Calculated properties

At the CCSD(T)//ωB97X-D3(BJ) level, the abstraction ZrF₄(g) + GeH₃(g) → ZrF₃(g) + GeH₃F(g) (remark: the same calculation in ωB97M-V missed its lab check on activation energies; the saddle lies below the separated products; its basis overbinds saddles with such heavy atoms, so the barrier is probably too low) shows a Δ‡H at 298 K (doublet PES, referenced to separated reactants) of 86.8 kJ/mol. At the r2SCAN+rVV10 level, monoclinic (P21/c) Hf0.25Zr0.75O2 with Mg on 3.12% of the cation sites and compensating vacancies on 1.56% of the O sites (stress-free, one quasi-random Zr24Hf7MgO63 cell) shows a mean Z* of Mg of 2.28 e, a mean Z* of Zr of 5.24 e, a mean Z* of Hf of 5.19 e and a mean Z* of O of -2.61 e. According to PBE0-D3(BJ)/SMD//B3LYP-D4, the aqueous cleavage of the Si-Si bond of Si(OH)-Si at a corner of a ten-atom cage cut from silicon and capped with H, as on a (111) face (a cluster model of silicon) by acid hydrolysis with H3O⁺ (3 further explicit waters, etchant at 1 mol/L, direct path with no adduct) (remark: this method missed its lab check; probably too high, as the hydronium must stay beside the bond) has a Gibbs free energy of association of the separated reactants into the reactant complex at 25 °C of 21.7 kJ/mol, a relative free energy of the TS (Si-O formation, Si-Si cleavage and 3 H transfers, separated reactants = 0, 25 °C) of 155.7 kJ/mol and a ΔG of the product complex vs. separated reactants (25 °C) of -13.5 kJ/mol. At the optB86b-vdW level, a MgBr₂-on-HfSe₂ parallel bilayer in AbC CaB stacking (sites lettered from the bottom, anions in capitals) (site order bottom to top, uppercase = anion, coherently strained layers) (remark: not checked against measurements; sensitive to the choice of valence shells) shows a total energy referenced to the AbC AbC stacking order of 64.83 meV per unit cell and an interlayer spacing d (between the facing atomic planes) of 3.747 Å. According to HSE06 on r2SCAN geometries, an Zn atom dissolved interstitially in amorphous SrTiO₃ (E_F = E_g/2 above the VBM) (remark: not checked against measurements; a learned potential made the glass) has a lowest-energy charge state of 2 e. According to LAK on r2SCAN geometries, an O atom (neighbours Ga at 1.84 Å (which has 4 O), Ga at 1.86 Å (4 O), Ga at 1.98 Å (3 O); 2.16 Å from the defect) at an O vacancy (charge 0; the missing O was bonded to 3 Ga; nearest metals Ga at 1.4 Å, Ga at 1.6 Å, Ga at 2.3 Å, Ga at 3.1 Å and Ga at 3.6 Å) in Ga₂O₃ with an amorphous structure (remark: such values missed their lab check; a learned potential made the glass) has a ¹⁷O C_Q of 5.92 MHz and a quadrupolar asymmetry of 0.25. According to DFT-PBEsol, diffusion of the interstitial N along the coincidence interface of tetragonal WSi2(110) with Ti-terminated TiN(111) (4:9 lattice match, 0.2° rotation, strains of 1.2% and 0.4% in TiN) (remark: the same calculation in r2SCAN missed its lab check; an idealized interface) has a ΔE_m ([-111]) of 2.05 eV, an in-plane hopping barrier perpendicular to [-111] of 2.05 eV, a lowest-direction migration energy relative to bulk of 1.20 eV and a migration barrier in the easiest direction minus the bulk's, plus the segregation energy of -2.36 eV. According to PBEsol on r2SCAN+rVV10 geometries, a (110)-cut slab of B1-GaN (Fm-3m) with 12 cationic layers and vacuum on both sides (no adsorbates) (remark: not checked against measurements; the film's outer layers changed phase; it may have no barrier to the lower form; only metastable) has a slab energy in excess of the bulk crystal divided by the total area of both surfaces of 1.361 J/m². At the r2SCAN on HSE06 geometries level, Ni_{Si} in zinc-blende SiGe (an ordered alloy, charge -1, spin 1/2, about Cs symmetry, nucleus: Si with 4 Ge at 2.39 to 2.41 Å, 3.94 Å from the atom with the most spin, mean of 2 alike) (remark: not the lowest state that a search found; not HSE06's ground state) shows an atomic spin population (Voronoi partitioning) of 0.037 electrons. At the DFT-PBEsol level, Taᵢ in rutile GeO₂ (space group P4₂/mnm, tetragonal) (in the lowest-energy configuration along its migration path) (remark: a rival form or path lies close; not checked against measurements) shows a trace of the relaxation volume tensor for q = +3, E_F at the VBM of 32.6 Å3 and a charge-state +3 relaxation volume, Fermi level pinned to the conduction band edge of 57.3 Å3. At the optB88-vdW on rev-vdW-DF2 geometries level, an ordered monolayer of the phosphonic acid C8H19O3P (R-PO(OH)2 → RPO3H* + ½ H2, R = octyl) on unpassivated θ-TaN(0001), Ta-terminated (molecules packed at 3.36 per nm², 1 to a cell) (remark: not checked against measurements; the uncoated surface has a lower, rebuilt form; a packing that reacted further is lower, so the layer may not last) shows a reaction energy per molecule relative to the uncoated surface and gas-phase molecules (negative = favorable) of -3.83 eV. At the transition-state theory on PBEsol with r2SCAN+rVV10's prefactor level, a single Ag adatom on bare anatase TiO2(101) (remark: the same calculation in r2SCAN+rVV10 missed its lab check on barriers) shows a k_hop per path along the easiest direction (T = 25 °C) of 150 s⁻¹, a k_hop per path along the easiest direction (T = 100 °C) of 22000 s⁻¹, a k_hop per path along the easiest direction (T = 250 °C) of 6.6e+06 s⁻¹ and a k_hop per path along the easiest direction (T = 400 °C) of 1.5e+08 s⁻¹.